{"formula": "MgBe2P2", "sg": "P-3m1", "xc": "r²SCAN+rVV10", "mass per unit volume [g/cm^3]": 2.44, "formation energy with respect to competing phases [meV atom⁻¹]": -89, "E_coh per atom [eV atom⁻¹]": 3.92}